Calculated properties

r2SCAN + one-dimensional multiphonon theory with HSE06 coupling predicts that Sb on Al's site in rhombohedral LaAlO3 (space group R-3c) (net spin 1 μB at charge +1 and 0 μB at charge 0) (remark: one charge is never the lowest (negative U); other routes probably dominate; such values missed their lab check badly, and real capture can be far faster) has a direct multiphonon electron capture cross-section at 300 K, charge state +1 of 2.8e-18 cm². DD-r2SCAN + one-dimensional multiphonon theory with HSE06 coupling predicts that the H_i–N_O center in bixbyite In2O3 (space group Ia-3) (total magnetic moment 1 μB for q = +1 and 0 μB for q = 0, metastable configuration at q = +1) (remark: one charge is never the lowest (negative U); the host also self-traps holes; such values missed their lab check badly, and real capture can be far faster) has a σ_p (direct multiphonon, 300 K, q = 0) of 5.3e-16 cm². HSE06 + one-dimensional multiphonon theory gives N on Si's site next to interstitial O in diamond cubic Si (space group Fd-3m) (net spin 1 μB at charge 0 and 0 μB at charge -1) (remark: such values missed their lab check badly, and real capture can be far faster) a direct multiphonon electron capture cross-section at 300 K, charge state 0 of 3.2e-14 cm², a direct multiphonon electron capture cross-section at 150 K, charge state 0 of 5.8e-14 cm², a direct multiphonon electron capture cross-section at 450 K, charge state 0 of 2.2e-14 cm², an electron capture coefficient C_n at 300 K by direct multiphonon capture, initial charge state 0 of 6.7e-07 cm³/s and an activation energy of the electron capture cross-section near 300 K, charge state 0 of -0.02 eV. r2SCAN + one-dimensional multiphonon theory with HSE06 coupling predicts that the v_Zn–N_O center in monoclinic GaInO4Zn (space group P2/m) (cation-ordered structure, O site coordinated by 2 Ga + 2 Zn, average distance 2.03 Å, total magnetic moment 0 μB for q = -1 and 1 μB for q = -2, metastable configuration for q = -1) (remark: one charge is never the lowest (negative U); a lower electronic state was found; near or past the s-wave limit, so it only shows fast capture; such values missed their lab check badly, and real capture can be far faster) has a σ_p (direct multiphonon, 300 K, q = -2) of 1.5e-14 cm². DD-r2SCAN + one-dimensional multiphonon theory with HSE06 coupling predicts that the H_i–Mg_Al center in wurtzite AlN (net magnetization 1 μB (q = +1), 0 μB (q = 0)) (remark: from an extrapolated curve; near or past the s-wave limit, so it only shows fast capture; such values missed their lab check badly, and real capture can be far faster) has a σ_p (direct multiphonon, 300 K, q = 0) of 1.2e-13 cm². HSE06 + one-dimensional multiphonon theory gives Li on Ga's site next to Mg on Ga's site in wurtzite GaN (space group P63mc) (net spin 1 μB at charge 0 and 2 μB at charge -1, in a metastable form at charge -1) (remark: from an extrapolated curve; other routes probably dominate; such values missed their lab check badly, and real capture can be far faster) a σ_p (direct multiphonon, 300 K, q = -1) of 6.9e-23 cm², a σ_p (direct multiphonon, 150 K, q = -1) of 3.3e-24 cm², a σ_p (direct multiphonon, 450 K, q = -1) of 1.3e-21 cm², a C_p (300 K, direct multiphonon capture, defect charge q = -1 before capture) of 6.9e-16 cm³/s and an E_a(σ_p) near 300 K, q = -1 before capture of 0.16 eV. HISS + one-dimensional multiphonon theory with HSE06 coupling predicts that O on N's site next to a vacancy of N in β-Si3N4 (space group P63/m) (on the N site with 3 Si neighbours at a mean 1.73 Å and the N site with 3 Si neighbours at a mean 1.74 Å, net spin 0 μB at charge 0 and 1 μB at charge -1, in a metastable form at charge -1) (remark: from an extrapolated curve; such values missed their lab check badly, and real capture can be far faster) has a direct multiphonon electron capture cross-section at 300 K, charge state 0 of 6.6e-17 cm². HSE06 + one-dimensional multiphonon theory predicts that the point defect H_i in cubic TeZn (net magnetization 0 μB (q = +1), 1 μB (q = 0)) (remark: one charge is never the lowest (negative U); other routes probably dominate; such values missed their lab check badly, and real capture can be far faster) has a σ_p (direct multiphonon, 300 K, q = 0) of 6.8e-24 cm², a σ_p (direct multiphonon, 450 K, q = 0) of 3.6e-22 cm², a C_p (300 K, direct multiphonon capture, defect charge q = 0 before capture) of 9.3e-17 cm³/s and an E_a(σ_p) near 300 K, q = 0 before capture of 0.26 eV. r2SCAN + one-dimensional multiphonon theory with HSE06 coupling predicts that the Cl_C–Be_Si center in 4H-CSi (C_h–Si_k site pair, total magnetization 1 μ_B (q = 0) and 0 μ_B (q = -1)) (remark: depends on the cell's size; such values missed their lab check badly, and real capture can be far faster) has a direct multiphonon electron capture cross-section at 300 K, charge state 0 of 6e-15 cm². HSE06 + one-dimensional multiphonon theory predicts that the Mg_C–Ge_C center in cubic diamond (C) (net magnetization 0 μB (q = 0), 1 μB (q = -1)) (remark: it has rearranged away from the named sites; the carrier changes its orbital on the way; from an extrapolated curve; such values missed their lab check badly, and real capture can be far faster) has a direct multiphonon electron capture cross-section at 300 K, charge state 0 of 1.9e-17 cm², a direct multiphonon electron capture cross-section at 150 K, charge state 0 of 6e-18 cm², a direct multiphonon electron capture cross-section at 450 K, charge state 0 of 5.6e-17 cm², an electron capture coefficient C_n at 300 K by direct multiphonon capture, initial charge state 0 of 3.1e-10 cm³/s and an activation energy of the electron capture cross-section near 300 K, charge state 0 of 0.07 eV. HSE06 + one-dimensional multiphonon theory gives Co on Si's site in Si2N2O (space group Cmc21) (net spin 6 μB at charge +1 and 5 μB at charge 0) (remark: such values missed their lab check badly, and real capture can be far faster) a σ_p (direct multiphonon, 300 K, q = 0) of 2.3e-15 cm², a σ_p (direct multiphonon, 150 K, q = 0) of 1.7e-15 cm², a σ_p (direct multiphonon, 450 K, q = 0) of 3e-15 cm², a C_p (300 K, direct multiphonon capture, defect charge q = 0 before capture) of 1.8e-08 cm³/s and an E_a(σ_p) near 300 K, q = 0 before capture of 0.02 eV. r2SCAN + one-dimensional multiphonon theory with HSE06 coupling gives the point defect Ag_Ga in CuAu-type In0.5Ga0.5As (net magnetization 0 μB (q = 0), 1 μB (q = -1)) (remark: the spin is unsure; from an extrapolated curve; other routes probably dominate; depends on where the coupling is taken; such values missed their lab check badly, and real capture can be far faster) a σ_p (direct multiphonon, 300 K, q = -1) of 2e-16 cm². HSE06 + one-dimensional multiphonon theory gives the point defect N_i in ordered Hf0.5Zr0.5O2 (space group Pc) (total magnetic moment 1 μB for q = +2 and 0 μB for q = +1, metastable configuration at q = +1) (remark: from an extrapolated curve; other routes probably dominate; such values missed their lab check badly, and real capture can be far faster) a direct multiphonon electron capture cross-section at 300 K, charge state +2 of 6.1e-22 cm², a direct multiphonon electron capture cross-section at 150 K, charge state +2 of 2.7e-23 cm², a direct multiphonon electron capture cross-section at 450 K, charge state +2 of 1.4e-20 cm², an electron capture coefficient C_n at 300 K by direct multiphonon capture, initial charge state +2 of 5.3e-15 cm³/s and an activation energy of the electron capture cross-section near 300 K, charge state +2 of 0.18 eV. HISS + one-dimensional multiphonon theory with HSE06 coupling gives the W_Hf–Si_Hf center in baddeleyite-type HfO2 (total magnetic moment 2 μB for q = 0 and 1 μB for q = -1, metastable configuration at q = -1) (remark: near or past the s-wave limit, so it only shows fast capture; such values missed their lab check badly, and real capture can be far faster) a direct multiphonon electron capture cross-section at 300 K, charge state 0 of 8.7e-14 cm². HISS + one-dimensional multiphonon theory with HSE06 coupling gives the point defect B_i in c-BN (net magnetization 1 μB (q = +2), 0 μB (q = +1)) (remark: one charge is never the lowest (negative U); one vibration describes it poorly; such values missed their lab check badly, and real capture can be far faster) a σ_p (direct multiphonon, 300 K, q = +1) of 1.1e-17 cm². r2SCAN + one-dimensional multiphonon theory with HSE06 coupling predicts that C on La's site in hexagonal La2O3 (space group P-3m1) (net spin 0 μB at charge +1 and 1 μB at charge 0) (remark: one charge is never the lowest (negative U); from an extrapolated curve; such values missed their lab check badly, and real capture can be far faster) has a direct multiphonon electron capture cross-section at 300 K, charge state +1 of 2e-15 cm².